Computed values

monoclinic HfO2 [P21/c], Se on O's site, on the O site with 3 Hf neighbours at a mean 2.08 Å, net spin 1 μB at charge +1 and 0 μB at charge 0 | HISS (remark: it has rearranged away from the named sites; one charge is never the lowest (negative U); such values missed their lab check) | E(q = +1, Req of q = 0) − E(q = +1, Req of q = +1): 1.10 eV | mean number of phonons emitted (Huang–Rhys factor) on relaxing in charge state +1 from the charge 0 geometry: 34 | accepting-mode phonon energy ħΩ for charge state +1, along the +1/0 configuration coordinate: 26 meV | E(q = 0, Req of q = +1) − E(q = 0, Req of q = 0): 1.36 eV | mean number of phonons emitted (Huang–Rhys factor) on relaxing in charge state 0 from the charge +1 geometry: 40 | accepting-mode phonon energy ħΩ for charge state 0, along the +1/0 configuration coordinate: 29 meV
IGZO [P2/m], aluminum–vacancy complex (Al_{Zn}–V_{O}), ordered cation arrangement, O site bonded to 3 In and 1 Zn at 2.12 Å on average, net magnetization 0 μB (q = +3), 1 μB (q = +2) | HSE06 (remark: one charge is never the lowest (negative U); the pair isn't bound at some charges; from an extrapolated curve; such values missed their lab check) | E(q = +2, Req of q = +3) − E(q = +2, Req of q = +2): 0.77 eV | mean number of phonons emitted (Huang–Rhys factor) on relaxing in charge state +2 from the charge +3 geometry: 30
alpha-quartz silica, carbon in an interstitial position (Cᵢ), net spin moment: 0 μB for charge +2, 1 μB for charge +1 | HISS (remark: the same atoms are lower as another defect; one charge is never the lowest (negative U); such values missed their lab check) | E(q = +2, Req of q = +1) − E(q = +2, Req of q = +2): 4.42 eV | E(q = +1, Req of q = +2) − E(q = +1, Req of q = +1): 2.42 eV
alpha-aluminum oxide, selenium replacing oxygen (Se_{O}), net spin moment: 0 μB for charge +6, 1 μB for charge +5 | HSE06 (remark: it has rearranged away from the named sites; an unsure charge correction; such values missed their lab check) | E(q = +6, Req of q = +5) − E(q = +6, Req of q = +6): 1.26 eV | mean number of phonons emitted (Huang–Rhys factor) on relaxing in charge state +6 from the charge +5 geometry: 24 | accepting-mode phonon energy ħΩ for charge state +6, along the +6/+5 configuration coordinate: 42 meV | E(q = +5, Req of q = +6) − E(q = +5, Req of q = +5): 2.50 eV | mean number of phonons emitted (Huang–Rhys factor) on relaxing in charge state +5 from the charge +6 geometry: 57 | accepting-mode phonon energy ħΩ for charge state +5, along the +6/+5 configuration coordinate: 39 meV
silicon, technetium in an interstitial position (Tcᵢ), net spin moment: 0 μB for charge +1, 1 μB for charge 0 | HSE06 (remark: such values missed their lab check) | E(q = +1, Req of q = 0) − E(q = +1, Req of q = +1): 0.02 eV | mean number of phonons emitted (Huang–Rhys factor) on relaxing in charge state +1 from the charge 0 geometry: 0.57 | accepting-mode phonon energy ħΩ for charge state +1, along the +1/0 configuration coordinate: 29 meV | E(q = 0, Req of q = +1) − E(q = 0, Req of q = 0): 0.02 eV | mean number of phonons emitted (Huang–Rhys factor) on relaxing in charge state 0 from the charge +1 geometry: 0.57 | accepting-mode phonon energy ħΩ for charge state 0, along the +1/0 configuration coordinate: 29 meV
zinc-blende Si₀.₅Ge₀.₅, vanadium in an interstitial position, ordered compound, not a random alloy, M_tot(q = +1) = 2 μB, M_tot(q = 0) = 1 μB, q = +1 in a local, not global, energy minimum | HISS (remark: a lower electronic state was found; the spin is unsure; such values missed their lab check) | E(q = +1, Req of q = 0) − E(q = +1, Req of q = +1): 0.12 eV | mean number of phonons emitted (Huang–Rhys factor) on relaxing in charge state +1 from the charge 0 geometry: 6.7 | accepting-mode phonon energy ħΩ for charge state +1, along the +1/0 configuration coordinate: 18 meV | E(q = 0, Req of q = +1) − E(q = 0, Req of q = 0): 0.10 eV | mean number of phonons emitted (Huang–Rhys factor) on relaxing in charge state 0 from the charge +1 geometry: 5.4 | accepting-mode phonon energy ħΩ for charge state 0, along the +1/0 configuration coordinate: 19 meV
4H-silicon carbide [P6₃mc], carbon–silicon divacancy (V_{C}–V_{Si}), hk configuration, C(h) and Si(k) sites, total magnetic moment 0 μ_B for q = -2 and 1 μ_B for q = -3 | HISS (remark: such values missed their lab check) | E(q = -2, Req of q = -3) − E(q = -2, Req of q = -2): 0.56 eV | mean number of phonons emitted (Huang–Rhys factor) on relaxing in charge state -2 from the charge -3 geometry: 13 | accepting-mode phonon energy ħΩ for charge state -2, along the -2/-3 configuration coordinate: 38 meV | E(q = -3, Req of q = -2) − E(q = -3, Req of q = -3): 0.55 eV | mean number of phonons emitted (Huang–Rhys factor) on relaxing in charge state -3 from the charge -2 geometry: 12 | accepting-mode phonon energy ħΩ for charge state -3, along the -2/-3 configuration coordinate: 39 meV
HfZrO4 [Pc], W on Hf's site, net spin 1 μB at charge -3 and 0 μB at charge -4 | HISS (remark: such values missed their lab check) | E(q = -3, Req of q = -4) − E(q = -3, Req of q = -3): 1.32 eV | mean number of phonons emitted (Huang–Rhys factor) on relaxing in charge state -3 from the charge -4 geometry: 59 | accepting-mode phonon energy ħΩ for charge state -3, along the -3/-4 configuration coordinate: 18 meV | E(q = -4, Req of q = -3) − E(q = -4, Req of q = -4): 0.87 eV | mean number of phonons emitted (Huang–Rhys factor) on relaxing in charge state -4 from the charge -3 geometry: 42 | accepting-mode phonon energy ħΩ for charge state -4, along the -3/-4 configuration coordinate: 15 meV
beta-silicon nitride, zinc replacing silicon (Zn_{Si}), net spin moment: 2 μB for charge 0, 1 μB for charge -1 | HSE06 (remark: from an extrapolated curve; such values missed their lab check) | E(q = 0, Req of q = -1) − E(q = 0, Req of q = 0): 0.58 eV | mean number of phonons emitted (Huang–Rhys factor) on relaxing in charge state 0 from the charge -1 geometry: 8.7
C [Fd-3m], Cu on C's site, net spin 3 μB at charge 0 and 2 μB at charge -1 | r2SCAN (remark: such values missed their lab check) | E(q = 0, Req of q = -1) − E(q = 0, Req of q = 0): 0.18 eV | mean number of phonons emitted (Huang–Rhys factor) on relaxing in charge state 0 from the charge -1 geometry: 3.9 | accepting-mode phonon energy ħΩ for charge state 0, along the 0/-1 configuration coordinate: 47 meV | E(q = -1, Req of q = 0) − E(q = -1, Req of q = -1): 0.15 eV | mean number of phonons emitted (Huang–Rhys factor) on relaxing in charge state -1 from the charge 0 geometry: 3.4 | accepting-mode phonon energy ħΩ for charge state -1, along the 0/-1 configuration coordinate: 45 meV
GeSi3 [P-4m2], Mn on Si's site, an ordered alloy, on the 2g site with 2 Si + 2 Ge neighbours at a mean 2.38 Å | HSE06 (remark: unreliable, as a larger cell changes the relaxation energy greatly; this method missed its lab check on levels) | reorganization energy for electron capture by the q = 0 defect: 0.14 eV | average phonon energy ⟨ħω⟩ for electron trapping at a defect of charge 0: 29 meV
germanium, substitutional platinum (Pt_{Ge}), net spin moment: 1 μB for charge -1, 0 μB for charge -2 | DD-r2SCAN (remark: the spin is unsure; such values missed their lab check) | E(q = -1, Req of q = -2) − E(q = -1, Req of q = -1): 0.07 eV | mean number of phonons emitted (Huang–Rhys factor) on relaxing in charge state -1 from the charge -2 geometry: 7.0 | accepting-mode phonon energy ħΩ for charge state -1, along the -1/-2 configuration coordinate: 10 meV | E(q = -2, Req of q = -1) − E(q = -2, Req of q = -2): 0.10 eV | mean number of phonons emitted (Huang–Rhys factor) on relaxing in charge state -2 from the charge -1 geometry: 12 | accepting-mode phonon energy ħΩ for charge state -2, along the -1/-2 configuration coordinate: 9 meV
MgO [Fm-3m], P on O's site, net spin 1 μB at charge 0 and 0 μB at charge -1 | HSE06 (remark: such values missed their lab check) | E(q = 0, Req of q = -1) − E(q = 0, Req of q = 0): 1.06 eV | mean number of phonons emitted (Huang–Rhys factor) on relaxing in charge state 0 from the charge -1 geometry: 16 | accepting-mode phonon energy ħΩ for charge state 0, along the 0/-1 configuration coordinate: 56 meV | E(q = -1, Req of q = 0) − E(q = -1, Req of q = -1): 1.09 eV | mean number of phonons emitted (Huang–Rhys factor) on relaxing in charge state -1 from the charge 0 geometry: 16 | accepting-mode phonon energy ħΩ for charge state -1, along the 0/-1 configuration coordinate: 58 meV
baddeleyite (zirconium dioxide), tungsten replacing zirconium (W_{Zr}), net spin moment: 2 μB for charge 0, 3 μB for charge -1 | HISS (remark: such values missed their lab check) | E(q = 0, Req of q = -1) − E(q = 0, Req of q = 0): 1.42 eV | mean number of phonons emitted (Huang–Rhys factor) on relaxing in charge state 0 from the charge -1 geometry: 37 | accepting-mode phonon energy ħΩ for charge state 0, along the 0/-1 configuration coordinate: 34 meV | accepting-mode phonon energy ħΩ for charge state -1, along the 0/-1 configuration coordinate: 27 meV
monoclinic gallium(III) oxide, tellurium replacing oxygen (Te_{O}), oxygen site having 3 gallium neighbours, mean distance 1.91 Å, excess of spin-up over spin-down worth 1 μB at charge +5 and 0 μB at charge +4 | HISS (remark: it has rearranged away from the named sites; one charge is never the lowest (negative U); the same atoms are lower as another defect; an unsure charge correction; such values missed their lab check) | E(q = +5, Req of q = +4) − E(q = +5, Req of q = +5): 1.53 eV | mean number of phonons emitted (Huang–Rhys factor) on relaxing in charge state +5 from the charge +4 geometry: 61 | accepting-mode phonon energy ħΩ for charge state +5, along the +5/+4 configuration coordinate: 21 meV | E(q = +4, Req of q = +5) − E(q = +4, Req of q = +4): 1.46 eV | mean number of phonons emitted (Huang–Rhys factor) on relaxing in charge state +4 from the charge +5 geometry: 67 | accepting-mode phonon energy ħΩ for charge state +4, along the +5/+4 configuration coordinate: 18 meV
aluminum nitride, carbon in an interstitial position (Cᵢ), total spin moment of 1 μB in the -1 charge state and 0 μB in the -2 charge state, with a metastable structure in the -2 charge state | DD-r2SCAN (remark: such values missed their lab check) | E(q = -1, Req of q = -2) − E(q = -1, Req of q = -1): 1.06 eV | mean number of phonons emitted (Huang–Rhys factor) on relaxing in charge state -1 from the charge -2 geometry: 29 | accepting-mode phonon energy ħΩ for charge state -1, along the -1/-2 configuration coordinate: 32 meV | E(q = -2, Req of q = -1) − E(q = -2, Req of q = -2): 1.14 eV | mean number of phonons emitted (Huang–Rhys factor) on relaxing in charge state -2 from the charge -1 geometry: 18 | accepting-mode phonon energy ħΩ for charge state -2, along the -1/-2 configuration coordinate: 58 meV
hexagonal La2O3 [P-3m1], interstitial H, net spin 0 μB at charge +1 and 1 μB at charge 0 | r2SCAN (remark: one charge is never the lowest (negative U); from an extrapolated curve; such values missed their lab check) | E(q = 0, Req of q = +1) − E(q = 0, Req of q = 0): 0.68 eV | mean number of phonons emitted (Huang–Rhys factor) on relaxing in charge state 0 from the charge +1 geometry: 20
zinc oxide, nitrogen in an interstitial position (Nᵢ), total spin moment of 1 μB in the +2 charge state and 2 μB in the +1 charge state, with a metastable structure in the +2 charge state | HSE06 (remark: one charge is never the lowest (negative U); from an extrapolated curve; such values missed their lab check) | E(q = +2, Req of q = +1) − E(q = +2, Req of q = +2): 1.08 eV | mean number of phonons emitted (Huang–Rhys factor) on relaxing in charge state +2 from the charge +1 geometry: 40
gallium nitride, lithium–hydrogen complex (Li_{Ga}–Hᵢ), net spin moment: 1 μB for charge 0, 0 μB for charge -1 | HSE06 (remark: from an extrapolated curve; such values missed their lab check) | E(q = 0, Req of q = -1) − E(q = 0, Req of q = 0): 0.48 eV | mean number of phonons emitted (Huang–Rhys factor) on relaxing in charge state 0 from the charge -1 geometry: 12
hafnium silicate [I4₁/amd], phosphorus replacing silicon (P_{Si}), net spin moment: 0 μB for charge +1, 1 μB for charge 0 | HSE06 (remark: one charge is never the lowest (negative U); from an extrapolated curve; such values missed their lab check) | E(q = 0, Req of q = +1) − E(q = 0, Req of q = 0): 2.99 eV | mean number of phonons emitted (Huang–Rhys factor) on relaxing in charge state 0 from the charge +1 geometry: 63